Simulation summary

According to DD-RSH-CAM, Re on As's site in monoclinic As2Se3 in P21/c (on the 4e site with 3 Se neighbours at a mean 2.43 Å) (remark: a lower state may be missing) has an emission width at 300 K (electron capture at charge +1) of 0.29 eV.
At the r2SCAN+rVV10 level, an unsupported 6-cation-layer ZrO2 (001) slab cleaved from the monoclinic P21/c phase (2×1 cell, bare, doped with 1 Ce for Zr per 54 Å² cell, dopants in the second cation layer) (remark: this method missed its lab check) shows a segregation energy from the film's middle (negative if favorable) of -0.309 eV per Ce.
At the DD-r2SCAN level, the C–As complex (C_{As}–As_{B}) in cubic boron arsenide in F-43m, #216 (in its lowest form at each charge) (remark: not checked against measurements) shows a lowest principal value of the elastic dipole (positive if it expands the crystal) (charge -1, Fermi level at the valence band top) of -4.7 eV, a middle principal value of the elastic dipole (positive if it expands the crystal) (charge -1, Fermi level at the valence band top) of -4.7 eV and a highest principal value of the elastic dipole (positive if it expands the crystal) (charge -1, Fermi level at the valence band top) of 12.7 eV.
According to r²SCAN, a self-supporting film (orientation (110), thickness 0.47 nm) of cubic tantalum carbide in Fm-3m, #225 (3 atomic layers) (remark: not checked against measurements; magnetic here, unlike the bulk, perhaps spuriously) has an excess energy over the bulk crystal (0 K) of 1.045 eV/atom and an excess energy per nominal surface area (0 K) of 3.56 J/m².
At the LAK on r2SCAN geometries level, an In atom (neighbours O at 2.07, 2.17, 2.19 and 2.20 Å; H at 1.87 Å; nearest metal In at 3.04 Å; 1.87 Å from the defect) at interstitial H (charge -1; as H on metal; nearest metals In at 1.9 Å, In at 2.0 Å, Zn at 2.7 Å, In at 3.2 Å and In at 3.4 Å) in amorphous In-Zn oxide (In:Zn = 5:1) (remark: such values missed their lab check, which had only other elements; a learned potential made the glass; usually not the lowest form at this charge) shows a quadrupole coupling C_Q of ¹¹⁵In of 248 MHz and a field-gradient asymmetry η of 0.68.
According to rev-vdW-DF2//r2SCAN+rVV10, the reaction Cu* + Cl* + 2 NH3(g) → Cu vacancy + CuCl(NH3)2(g) at a top Cu atom (originally bonded to 3 Cl) on (110) CuCl surface (1.60 nm² cell) (remark: not checked against measurements; the whole slab distorted, so it may not be the real surface) has an overall reaction energy per atom removed of 0.48 eV.
According to HSE06, V_In near the interface of Al2O3 with cation-terminated In0.5Ga0.5As(001) (0.3 Å into the In0.5Ga0.5As from interface 2, the lower cation-terminated (001) face of In0.5Ga0.5As against Al2O3, at a site bonded to 2 As + 3 O) (remark: one site in one model; one charge is only metastable; the defect moves or rebonds away from this site; includes a wider rearrangement of the stack; not converged with the cell's size; this method missed its lab check) has a transition level above valence band of amorphous Al2O3 (+1/0) of 2.75 eV and a transition level below conduction band of amorphous Al2O3 (+1/0) of 2.69 eV.
At the r2SCAN on HSE06 geometries level, the Nb–F complex (Nb_{Zr}–F_{O}) in baddeleyite (zirconium dioxide) (charge +1, spin 1/2, on the O site with 3 Zr at a mean 2.09 Å, about C1 symmetry, nucleus: Zr with 7 O at 2.05 to 2.29 Å, 3.37 Å from the atom with the most spin) (remark: hardly checked against measurements for such a metal; the isotropic part lacks core polarization; in a test radical the isotropic part was over 25% off the all-electron value) shows an axial ⁹¹Zr hyperfine coupling b (A∥ = a + 2b) of -0.56 MHz.
According to TASK, N on Si's site near the interface of pseudomorphic Si0.75Ge0.25 on Si(001) (3.1 Å into the Si0.75Ge0.25 from interface 1, at a site bonded to 4 Si) (remark: one site in one model; the same calculation in HSE06 missed its lab check) has an effective correlation energy U (charge 0) of 0.67 eV.
According to HSE06 ΔSCF on r2SCAN geometries, Ta on Hf's site next to a vacancy of Hf in HfZrO4 in Pc (polar orthorhombic phase, Hf and Zr in alternate (001) planes, charge -3, atom: Ta with 7 O at 1.97 to 2.19 Å, part of the defect) (remark: such values missed their lab check, which had only other elements; the frozen core may make Ta's shifts 10 to 20% too large) has a core-level Ta 4f binding-energy shift (relative to Ta on Hf's site at charge +1) of -0.84 eV.
According to HSE06, Zn on Al's site next to Zn on Al's site in wurtzite AlN in P63mc (charge -1, spin 1/2, about Cs symmetry, nucleus: N with 3 Al at 1.85 to 1.88 Å and 1 Zn at 2.00 Å, 3.21 Å from the atom with the most spin, mean of 2 alike) has a principal ¹⁴N hyperfine value (smallest in size) of 0.52 MHz, a principal ¹⁴N hyperfine value (middle in size) of 0.57 MHz, a principal ¹⁴N hyperfine value (largest in size) of 10.0 MHz and a core-polarization part of the isotropic ¹⁴N hyperfine coupling of -3.05 MHz.
At the r²SCAN level, a Zn atom (bonded to 4 O; 3.02 Å from the defect) at an O vacancy (charge +2; the missing O was bonded to 1 In and 2 Ga; nearest metals In at 2.4 Å, Ga at 2.4 Å, Zn at 2.7 Å, Zn at 2.8 Å and Zn at 3.0 Å) in amorphous In-Ga-Zn-O (In:Ga:Zn = 1:2:1) (remark: not checked against measurements; a learned potential made the glass; without the cell's charged background, about 0.2 eV higher per unit of positive charge; with the core hole its sign may differ) shows an initial-state Zn 1s binding-energy shift (relative to its element's mean in the defect-free film) of 0.12 eV and an initial-state Zn 1s binding-energy shift (relative to the same atom without the defect) of -0.10 eV.
According to HISS, interstitial H near the interface of SiO2 on Si0.75Ge0.25(001) strained to Si (0.9 Å into the amorphous SiO2 from interface 2, bonded to 1 O at charge +1, bonded to 1 Si at charge -1) (remark: one site in one model; its rebonding leaves an atom further out short of a bond; a lower state of another sort isn't counted; the same calculation in HSE06 missed its lab check) has an effective correlation energy U (charge 0) of 0.17 eV.
According to RPBE on rescaled PBEsol geometries, atomic O_ads on the (111) face of cubic cobalt in Fm-3m, #225 (unreconstructed, with the B step (close-packed, with a triangular microfacet), on the vicinal (332) surface with terraces 11.3 Å wide, one O per 7.3 Å of step, with O in the terrace's middle, in an hcp hollow, bonded to 3 Co of the terrace) has a magnetic moment of O of 0.2 μB.
At the r2SCAN+rVV10 level, ZrCp(NMe2)3 adsorbed on bare hexagonal La2O3(0001) (coverage 0.83 per nm², intact) shows a shortest bond from adsorbate N to surface La of 2.73 Å, a shortest bond from adsorbate Zr to surface O of 2.09 Å, a largest change in Zr-N bond length on adsorption of 0.138 Å, a largest change in Zr-C bond length on adsorption of 0.117 Å and a largest change in C-N bond length on adsorption of 0.013 Å.
At the rev-vdW-DF2 level, Ru(EtCp) adsorbed on Ru(10-15) precovered with 11.8 O per nm² (1.35 nm² cell) (remark: this method missed its lab check on clean surfaces; the search may have missed a lower arrangement of the layer) shows a formation energy (against Ru(s), CH4(g) and H2(g)) of 5.92 eV.